DFT results

* ordered Ge₀.₂₅Si₀.₇₅ in P4̄m2, I_Ge, an ordered alloy: DD-RSH-CAM shortest I–Si bond length, q = +1 2.71 angstrom, magnitude of the I displacement from its lattice site for defect charge +1 0.09 angstrom, shortest I–Si bond length, q = 0 2.69 angstrom, magnitude of the I displacement from its lattice site for defect charge 0 0.28 angstrom